Calculated properties

Formula  System  Method  Remark  Si 2p3/2 BE (vs. E_vac of the adsorbate-free surface, one-point calibration to experiment) [eV]  Si 2p3/2 core-level shift with respect to the substrate line [eV]
bare Si(111) reconstructed 2×2 with adatoms and rest atoms  surface Si atom (bonded to 3 Si, and to C of the adsorbate; 1.0 Å below the adsorbate-free surface's top heavy atom) beside intact adsorbed acetylacetone (enol), coverage 0.65 × 10¹⁴ cm⁻²  HSE06 ΔSCF on r2SCAN+rVV10 geometries  the real surface's full reconstruction is left out; at best metastable, as a reacted form is lower  104.23  0.12